{"formula": "trigonal CdH2O2", "sg": "P-3m1, No. 164", "case": "neutral O vacancy (VO), pure-element reservoirs, 30-atom supercell", "xc": "rev-vdW-DF2", "ΔEf [eV]": 3.5}
{"formula": "WMoSe3Te", "sg": "P3m1", "case": "neutral Mo vacancy (next to 3 Se and 3 Te), 36-atom cell, from the pure elements", "xc": "r2SCAN+D3(BJ)", "ΔEf [eV]": 4.1}
{"formula": "trigonal CrCl3", "sg": "P3_212, No. 153", "case": "neutral Cl vacancy (VCl) (site 2 of 3), Cl-rich limit, 24-atom supercell", "xc": "DFT-LDA", "remark": "doubtful: it includes the strain energy of another functional's geometry", "ΔEf [eV]": 3.0}
{"formula": "monoclinic SnGe5Se6", "sg": "Pm, No. 6", "case": "neutral Ge vacancy (VGe) (site 3 of 3), pure-element reservoirs, 24-atom supercell", "xc": "DFT-LDA", "remark": "doubtful: it includes the strain energy of another functional's geometry", "ΔEf [eV]": 0.7}
{"formula": "monoclinic Ge4STe3", "sg": "Cm, No. 8", "case": "neutral H interstitial (H_i), pure-element reservoirs, 32-atom supercell", "xc": "DFT (PBE)", "ΔEf [eV]": 1.0}
{"formula": "trigonal W2Mo2Se7Te", "sg": "P3m1, No. 156", "case": "neutral Se vacancy (VSe) (site 5 of 7), pure-element reservoirs, 36-atom supercell", "xc": "PBE+D3(BJ)", "ΔEf [eV]": 3.3}
{"formula": "BeBr2", "sg": "Ibam", "case": "neutral Br vacancy, 30-atom cell, Be-rich", "xc": "r2SCAN meta-GGA", "remark": "doubtful: it includes the strain energy of another functional's geometry", "ΔEf [eV]": 1.9}
{"formula": "trigonal HfZrTi2S8", "sg": "P3m1, No. 156", "case": "neutral H interstitial (H_i), pure-element reservoirs, 36-atom supercell", "xc": "PBE+D3(BJ)", "ΔEf [eV]": 0.0}
{"formula": "tetragonal YSi2TaO8", "sg": "I-4m2, No. 119", "case": "neutral Si vacancy (VSi) (site 1 of 2), pure-element reservoirs, 36-atom supercell", "xc": "DFT (PBE)", "remark": "doubtful", "ΔEf [eV]": 10.7}
{"formula": "rhombohedral BaPbSSe", "sg": "R3m, No. 160", "case": "neutral Pb vacancy (VPb), pure-element reservoirs, 28-atom supercell", "xc": "SevenNet-0 (machine-learned potential)", "ΔEf [eV]": 2.0}
{"formula": "rhombohedral In2NAs", "sg": "R3m, No. 160", "case": "neutral In on the As site (InAs), pure-element reservoirs, 28-atom supercell", "xc": "DFT (PBE)", "ΔEf [eV]": 0.5}
{"formula": "tetragonal SnGeO2", "sg": "P4/nmm, No. 129", "case": "neutral O vacancy (VO) (next to 4 Ge), pure-element reservoirs, 32-atom supercell", "xc": "DFT-LDA", "ΔEf [eV]": 4.3}